Calculated properties

| compound | system | functional | remark | ¹⁷O C_Q [MHz] | asymmetry parameter η of the electric field gradient tensor |
|---|---|---|---|---|---|
| InGaZnO4 (amorphous, quench rate = 3 K/ps) | O atom (bonded to 2 In, 1 Ga and 1 Zn; 3.35 Å from the defect) at interstitial H (charge +1; as a hydroxyl; nearest metals Ga at 2.3 Å, Ga at 2.4 Å, In at 2.6 Å, Ga at 3.0 Å and Ga at 3.0 Å) | r²SCAN | such values missed their lab check; a learned potential made the glass | 2.15 | 0.27 |